First-principles data

[rev-vdW-DF2] the reaction CH3CH(CH3)OH* → CH3CH(CH2)OH* + H* on Ir(111) precovered with 3.1 acac per nm², 1.61 nm² cell, acac: acetylacetonate (remark: this method missed its lab check on clean surfaces' barriers; the layer has a lower arrangement that the search missed; the layer rearranges into a higher form than its reference, and a lower one may exist; the search may have missed a lower arrangement of the layer; it binds differently on the clean surface; the clean surface's cell may differ in width): energy of the transition state less that on the clean surface, both relative to the gas = 1.05 eV